crystal  symmetry  case  theory  computed smallest direct gap [eV]
trigonal La₂YLuO₆  P3m1  -3% equibiaxial strain in (0001), other strain components zero  DFT-PBEsol  3.522
rhombohedral Li₁₆Sb₂N₈O  R-3  at p = 9 GPa  GLLB-SC  4.771